Calculated properties

* vacant N site near the boundary between Al₂SiO₅ and GaN(0001), 3.5 Å into the GaN from interface 2 (N-face (0001̄) GaN against Al₂SiO₅), site bonded to 4 Ga: hybrid DFT (HSE06) (remark: one site in one model; one charge is only metastable; this method missed its lab check) (+1/0) charge transition level above the VBM of GaN 3.41 eV, (+1/0) charge transition level below the CBM of GaN -0.19 eV, defect level (+1/0) above EV of a-Al₂SiO₅ 4.35 eV, (+1/0) charge transition level below the CBM of amorphous Al₂SiO₅ 1.36 eV, (+1/-1) charge transition level above the VBM of GaN 3.26 eV, (+1/-1) charge transition level below the CBM of GaN -0.05 eV
* monoclinic HfO₂ [P2₁/c], S substituting for O paired with a H interstitial defect (S_{O}–Hᵢ), on O bonded to 3 Hf at 2.08 Å on average, magnetization 0 μB per cell at charge +1 and 1 μB per cell at charge 0: DFT (r2SCAN) (remark: one charge is never the lowest (negative U); from an extrapolated curve; such values missed their lab check) Franck–Condon relaxation energy in charge state 0 after a vertical transition from charge state +1 0.61 eV, Huang-Rhys parameter for charge state 0, from the relaxed geometry of charge state +1 19
* the reactant complex of the gas-phase protolysis Mo(NH2)Cl3 + NH3 → Mo(NH2)2Cl2 + HCl, triplet: ωB97M-V//ωB97X-D3(BJ) (remark: not checked against measurements) relative enthalpy at 298 K (vs. separated reactants) -121.4 kJ mol⁻¹
* Ir/Au(111) (single adatom, 1.5% biaxial tensile strain): transition-state theory on r2SCAN+rVV10 (remark: not checked against measurements; functionals disagree on its spin; the prefactor is assumed, and may be tenfold off) exchange rate per path with a surface atom at 25 °C 420 s⁻¹, exchange rate per path with a surface atom at 100 °C 39000 s⁻¹, exchange rate per path with a surface atom at 250 °C 6.8e+06 s⁻¹, exchange rate per path with a surface atom at 400 °C 1.2e+08 s⁻¹
* reaction TaI* → Ta* + I* on Al-terminated Al₃Ta(110) precovered with 9.3 C per nm², slab cell with a surface area of 1.4 nm²: harmonic transition-state theory on RPBE//rev-vdW-DF2 (remark: the surface itself rearranges; the layer rearranges into a lower form than its reference; the layer has a lower arrangement that the search missed; counts from the reactant's rearranged layer; the search may have missed a lower arrangement of the layer; may include a further rebuilding of the surface) base-10 logarithm of the forward reaction rate constant in s⁻¹ at 200 °C 6.2, base-10 logarithm of the forward reaction rate constant in s⁻¹ at 300 °C 7.3, base-10 logarithm of the forward reaction rate constant in s⁻¹ at 400 °C 8.0
* a Ge dangling bond (backed by two Si and one Ge) near the interface of SiO2 on relaxed Si0.5Ge0.5(001), 0.9 Å into the Si0.5Ge0.5 from interface 1, total charge 0, reaction: Ge• + HCl → Ge-Cl + H: RPBE (remark: one path at one site in one model; the released atom ends up bonded, not free; an end point may not be fully relaxed; the path dips below its start; the path dips below its end; the products have a lower arrangement; not checked against measurements) reaction energy (negative = exothermic) -0.18 eV
* alpha-Al2O3 [R-3c], C on Al's site next to Ca on Al's site, charge -1, spin 1/2, about C1 symmetry, nucleus: O with 3 Al at 1.78 to 1.85 Å, 2.48 Å from the atom with the most spin: hybrid DFT (HSE06) p-orbital spin population in the atom's PAW sphere 0.020 electrons
* hydroxylated α-cristobalite SiO₂(101) (single silanols, 4.9 OH/nm²), band of the symmetric C-H stretch of CH3 bonded to Si (3 modes per cell) at the reacting site before the step O-SiMe3* + ZnEt2 → O-ZnEt* + SiMe3Et (earlier: SiMe3(NMe2) binds at O-H and loses NMe2 as HNMe2), 1.6 nm² per periodic cell: rev-vdW-DF2 bond length averaged over the stretching bonds 1.103 Å
* the transition state of the gas-phase protolysis NiCl2 + HBr → NiBrCl + HCl, triplet path: ωB97X-D3(BJ) d(Ni–Cl) of the breaking bond 2.26 Å, Mayer bond order of the breaking Ni–Cl bond 0.67, d(H–Br) of the breaking bond 1.66 Å, Mayer bond order of the breaking H–Br bond 0.51, Ni-Br distance (forming bond) 2.43 Å, Mayer bond order (MBO) of the Ni–Br bond being formed 0.62
* gaseous ZnCl(iPr-amd), name: chloro(N,N'-diisopropylacetamidinato)zinc: binary-encounter-Bethe (BEB) theory on G0W0 levels//ωB97X-D3(BJ) (remark: this method missed its lab check) total electron-impact ionization cross section at the peak 32.3 Å²
* gaseous Te(SiMe3), name: (trimethylsilyl)tellurium: binary-encounter-Bethe (BEB) theory on G0W0 levels//ωB97X-D3(BJ) (remark: not checked against measurements) total electron-impact ionization cross section at 8 eV 0.0164 Å², total electron-impact ionization cross section at 10 eV 0.846 Å², total electron-impact ionization cross section at 12 eV 2.30 Å², total electron-impact ionization cross section at 15 eV 4.78 Å², total electron-impact ionization cross section at 20 eV 9.44 Å², total electron-impact ionization cross section at 30 eV 15.3 Å²
* hydroxylated rutile SnO₂(110) at terminal and bridging OH coverages of 4.7 and 4.7 per nm², reaction O-H* + O-SnCl3* → (O)2SnCl2* + HCl (later ligand exchange; following O-H* + SnCl4 → O-SnCl3* + HCl; the grafted Sn is bonded to one O and one OH of the surface), in-plane supercell area 1.29 nm²: transition-state theory on rev-vdW-DF2//r2SCAN+rVV10 (remark: r2SCAN+rVV10 missed its lab check on barriers; sensitive to the slab's thickness; the products lie above the transition state) common logarithm of the reaction rate constant over the barrier (s⁻¹) at T = 100 °C 2.3, common logarithm of the reaction rate constant over the barrier (s⁻¹) at T = 200 °C 4.5, common logarithm of the reaction rate constant over the barrier (s⁻¹) at T = 300 °C 5.9, common logarithm of the reaction rate constant over the barrier (s⁻¹) at T = 400 °C 6.9
* F-43m GaSb host with tin incorporated at 3.12% of the antimony lattice positions (5.5×10²⁰ cm⁻³), without spin-orbit coupling, r2SCAN+rVV10 cell size and shape kept as before doping, periodically spaced neutral dopants: LAK on r2SCAN geometries (remark: the same calculation in HSE06 missed its lab check) calculated band-gap change ΔEg for jellium hole doping of the pure host to the same carrier concentration -0.005 eV, absorption-edge blueshift for the pristine host with as many holes and a uniform compensating background 0.466 eV, optical mass of the pristine host at the same hole density with compensating jellium 0.326 m₀, unscreened intraband plasma energy ħω_p of the undoped host cell charged with an equal number of holes in jellium 1.52 eV
* a-In-Zn-O (cation ratio In:Zn = 1:5), In atom (bonded to 5 O; 2.94 Å from the defect) at an O vacancy (charge 0; the missing O was bonded to 2 In and 2 Zn; nearest metals Zn at 1.7 Å, In at 1.9 Å, In at 2.3 Å, Zn at 2.3 Å and Zn at 2.9 Å): HSE06 on r2SCAN geometries (remark: such values missed their lab check, which had only other elements; a learned potential made the glass; it may ionize in a larger cell) ¹¹⁵In quadrupole coupling C_Q (eQV_zz/h) 306 MHz
* hydroxylated MgO(111), with 13.1 bridging OH per nm², after replacing 13.1 OH per nm² by Br, 0.92 nm² cell: r2SCAN+rVV10 (remark: a rebuilt layer, which a real surface needn't reach) mean Bader charge of added Br bonded to 2 Mg -0.84 e, mean length of the Br-Mg bonds formed by added Br with Mg coordination number 2 2.508 Å
* near-interface O vacancy with added NH, for a-HfO₂ on a-InGaZn₄O₇, d_int = 0.2 Å (in a-HfO₂, from interface #1): TASK (remark: one site in one model; one charge is only metastable; the glass itself may hold the carrier; the passivant doesn't stay bonded at the defect; the defect moves or rebonds away from this site; a nearby site is lower; a lower state of another sort isn't counted; includes a wider rearrangement of the stack; an unsure charge correction; the same calculation in HSE06 missed its lab check) defect level (+6/+5) above EV of a-InGaZn₄O₇ -0.26 eV
* zinc-blende GaP [F-43m], O on P's site next to a vacancy of Ga, charge -1, spin 1/2, about C1 symmetry, nucleus: Ga with 4 P at 2.34 to 2.38 Å, 2.34 Å from the atom with the most spin: DD-PBE0 on HSE06 geometries atomic spin population (Voronoi partitioning) 0.006 electrons
* gaseous Si(SiH3)Cl, name: chloro(silyl)silicon: G0W0@ωB97X-D3(BJ)//ωB97X-D3(BJ) EB of occupied level 7 (numbered from the HOMO, degenerate levels grouped) 18.3 eV
* GaN (0001) slab carrying 0.75 F per top Ga, ligand transfer F* + Si(CH3)4 → CH3* + SiF(CH3)3, which hands CH3 to a top Ga atom (originally bonded to 3 N and 3 F), 1.40 nm² slab cell: ωB97M-V//r2SCAN+rVV10 (remark: not checked against measurements; the polar slab has an unscreened field) energy of the lowest-energy bound state located relative to the separated reactants -2.20 eV
* reaction Ti(N(CH3)2)3Cp(NH)* → Ti(N(CH3)2)3(Cp)* + NH* on N/Ti-terminated TiN(100): rev-vdW-DF2 (remark: this method puts whole depositions too far uphill) reaction energy E_rxn, non-interacting separate adsorbates 0.88 eV
* CH₃NHCCH adsorbed on Al/Cu-terminated θ-CuAl₂(101): optB88-vdW//rev-vdW-DF2 (remark: the same calculation in rev-vdW-DF2 missed its lab check) E_ads (negative if bound) -2.68 eV, E_form (ref. CH₄(g), NH₃(g), H₂(g)) 3.22 eV
* cubic BP, Ta interstitial defect (Taᵢ), net charge +1 e: PBEsol (partly with r2SCAN force constants) + T-matrix (remark: not checked against measurements; from a small supercell, whose images affect the defect strongly) ν_res, lowest resonant scattering frequency of phonons, sharp or broad, from phase shifts 3.3 THz
* a-SiO₂ (low density) containing one interstitial La atom, EF = Eg/2 above the VBM: r2SCAN+rVV10 on r2SCAN geometries (remark: not checked against measurements; the glass is a bond-switching model; a higher charge may be more stable) most stable charge state 1 e
* H₃PO₄-induced splitting of the Si–N bond in a water-solvated silicon nitride cluster (SiF₃-N(SiH₃)₂), 1 additional explicit water molecule(s), etchant 1 mol/L, associative pathway: LC-ωPBE-D3(BJ)/SMD//B3LYP-D4 (remark: this method missed its lab check; ωB97M-V's Si-N barriers are far below those from measured etch rates) activation free energy at 25 °C (largest rise from the reactants or any earlier minimum) 36.3 kJ mol⁻¹, log10 k (Eyring, per bond, k in s⁻¹, 25 °C, 1 M etchant) 6.4
* CHCCCHCCO adsorbed on Ir(100): rev-vdW-DF2 Bader net charge Q_ads -0.80 e, adsorbate-induced work function change, one adsorbate per 1.19 nm² -0.30 eV, maximum harmonic vibrational wavenumber of the adsorbate 3048 1/cm
* c-BN, Zr substituting for B (ZrB), charge 0, 1 unpaired e⁻, defect conc. 1E20/cm³, temp. 300 K, BTE-RTA: PBEsol (partly with r2SCAN force constants) + T-matrix and Boltzmann transport (remark: the same calculation in r2SCAN missed its lab check; leaves out scattering by the defect's spin or reorientation; from a small supercell, whose images affect the defect strongly; the force constants are rough; sensitive to a small gap between the defect's levels) phonon frequency at 50% cumulative lattice thermal conductivity 12 THz, mean free path below which phonons carry 50% of the heat 73 nm
* MoCl5 adsorbed on Mo(321) precovered with 16.2 B per nm², 1.11 nm² cell: optB88-vdW//rev-vdW-DF2 (remark: the same calculation in rev-vdW-DF2 missed its lab check on clean surfaces; it may split as it lands; an adsorbed state may be short-lived; the search may have missed a lower arrangement of the layer; the clean surface was searched harder than the layer) change in adsorption energy relative to the clean surface (positive = weaker binding) 2.75 eV
* beta-Si₃N₄ [P6₃/m], Tc substituting for Si (TcSi), charge -2, spin 1/2, about C1 symmetry, nucleus: Si with 4 N at 1.65 to 1.78 Å, 2.6 Å from the atom with the most spin: hybrid DFT (HSE06) atomic spin population (Voronoi partitioning) -0.005 electrons, atomic s spin population ρs (PAW sphere) 0.001 electrons, p-orbital spin population in the atom's PAW sphere -0.001 electrons, Nd↑ − Nd↓ in the atom's PAW sphere -0.002 electrons
* hexagonal La₂O₃, Ni substituting for La (NiLa), total magnetic moment 2 μB for q = -1 and 1 μB for q = -2, metastable configuration at q = -2: DFT (r2SCAN) (remark: it has rearranged away from the named sites; one vibration describes it poorly; the carrier changes its orbital on the way; such barriers missed their lab check, and real ones can be far lower) ΔEb for e⁻ capture (Marcus), initial charge state -1 0.00 eV
* single interstitial Sn atom in a-ZrO₂, defect charge 0, energetically preferred site of each cell, arithmetic mean over cells: HSE06 on r2SCAN geometries (remark: not checked against measurements; a learned potential made the glass) E_sol vs. isolated Sn atom -0.17 eV
* solid Mn(C5H4I)(CO)3 (C5H4I has SMILES Ic1cc[cH-]c1), crystal type: molecular, space group: P212121, formula units per primitive cell: 4: r2SCAN-D4//rev-vdW-DF2 (remark: the same calculation in rev-vdW-DF2 missed its lab check on differences between like compounds; melting and decomposition are ignored; this method overstates metal-organics' vapor pressures, on average over tenfold; a very soft mode may overstate the entropy and pressure) log10(p_vap/Pa) at 0 °C 0.5, log10(p_vap/Pa) at 25 °C 1.8, log10(p_vap/Pa) at 50 °C 2.9, log10(p_vap/Pa) at 100 °C 4.6, sublimation temperature at 1 Torr vapor pressure 306 K
* reaction Ti(N(CH3)2)2Cl2* + SiCl3* → Ti(N(CH3)2)2Cl* + SiCl4* on Si/Ti-terminated C54-TiSi2(131) (axes a < b < c): rev-vdW-DF2 (remark: this method puts whole depositions too far uphill) reaction energy E_rxn, non-interacting separate adsorbates 1.63 eV